Calculated properties

[rev-vdW-DF2] N₂O adsorbed on a (110) molybdenum surface already carrying 2.3 acetylacetonate groups per square nanometer, 1.75 nm² cell, acac: acetylacetonate (remark: the layer rearranges into a higher form than its reference, and a lower one may exist; an adsorbed state may be short-lived; it may split as it lands; the layer has a lower arrangement that the search missed): shortest N-Mo distance (adsorbate N, surface Mo) = 2.07 angstrom, shortest O-Mo distance (adsorbate O, surface Mo) = 1.98 angstrom, adsorbate N–N bond length = 1.35 angstrom, nitrogen–oxygen bond length in the adsorbate = 1.49 angstrom